First-principles data

## α-cristobalite SiO2(101) with 4.9 single silanols per nm², band of the bend of OH bonded to Hf (mixed with the bend of OH bonded to Hf and Si; one mode per cell) at the reacting site after the step Hf-O-H* + SiCl4 → Hf-O-SiCl3* + HCl (earlier: HfCl4 binds at O-H and loses Cl as HCl, then H2O replaces the grafted group's Cl with OH, releasing HCl (three times)), 1.6 nm² cell
rev-vdW-DF2 results
remark: such values missed their lab check in r2SCAN+rVV10; the product may have lower forms; less sure, as it couples to atoms that were held
harmonic wavenumber: 501 cm-1